Simulation summary

* Sc4NCl6 (Pbam, no. 55): r²SCAN+rVV10 smallest eigenvalue of the plasma frequency tensor 0.50 eV, fraction of incident solar radiation absorbed by a flat surface 70 %, plasmonic figure of merit −ε′/ε″ at 633 nm 0.00, optical reflectance for 633 nm light 29 %, visible light transmission (VLT) at 10 nm film thickness 54 %, reflectivity difference ΔR between polarisations at λ = 633 nm 25 points